Computed values

crystal	symmetry	system	method	remark	result
hexagonal niobium(IV) sulfide	P6₃/mmc	-	LAK	-	DOS within ~0.4 eV of EF 0.579 states/eV per atom
rhombohedral Zr₂WHf₂C₅	R3̄m	on the lattice of Zr2WTi2C5	GGA-PBEsol	-	DOS within ~0.4 eV of EF 0.222 states/eV per atom
tetragonal MgSnS₂	P4/mmm	-	GGA-PBEsol	-	DOS within ~0.4 eV of EF 0.081 states/eV per atom; relative energy vs. Pmmm ordering 40.05 meV/atom
orthorhombic dichromium boride	-	+4.5% uniaxial strain along [100]	r2SCAN+rVV10	doubtful: the average over energy may be far from the value at the Fermi level itself, and can even change the other way	DOS within ~0.4 eV of EF 0.765 states/eV per atom
monoclinic PtPd₃Ni₄	Cm	spins ferromagnetic	N12	-	DOS within ~0.4 eV of EF 1.488 states/eV per atom; spin polarization around the Fermi energy -50.07 %; highest spin magnetic moment among all atomic sites 0.742 Bohr magnetons
Ag3InSb2	Cmcm	-	GGA-PBEsol	-	DOS within ~0.4 eV of EF 0.384 states/eV per atom
orthorhombic Ni₃HgAlGa	Pmmm	+0.5% biaxial strain in the (001) plane	GGA-PBEsol	-	DOS within ~0.4 eV of EF 0.481 states/eV per atom; energy relative to the unstrained structure 0.357 meV/atom; avg. in-plane stress (+ = tension) 0.885 GPa
tetragonal YBa₂Ag₃O₆	P4/mmm	at 12 GPa	r2SCAN-L	-	DOS within ~0.4 eV of EF 0.102 states/eV per atom